Calculated properties

## t-HfO₂ (001) slab in vacuum (P42/nmc, 6 cation layers), indexed with a = 3.6 Å, b = 3.6 Å, c = 5.2 Å, (2×1) surface cell, unpassivated
HSE06 on r2SCAN+rVV10 geometries results
remark: this method missed its lab check; it may have no barrier to the lower form; only metastable; the k-mesh can miss a band edge
ionisation energy (from the bulk band edge, mean of both faces): 9.03 eV